DFT results

r2SCAN ΔSCF on r2SCAN+rVV10 geometries predicts that a surface Hf atom (bonded to 4 O, and to F of the adsorbate; 0.6 Å below the adsorbate-free surface's top heavy atom) beside reacted MoF6 (split into F4Mo (on Hf and O) and 2 × F (on Hf)) on bare (001) surface of monoclinic HfO₂ (adsorbate coverage of 0.95 per nm²) (remark: its lab check passed, but had no case like this; the surface is metastable, as it has a lower form; other products may be lower; less sure for a transition metal in a compound) has a Hf 4f7/2 chemical shift referenced to the substrate's own Hf 4f7/2 line of 0.10 eV, an initial-state contribution to the Hf 4f7/2 core-level shift relative to the substrate peak of -0.28 eV and a final-state contribution to the Hf 4f7/2 core-level shift relative to the substrate peak of 0.38 eV.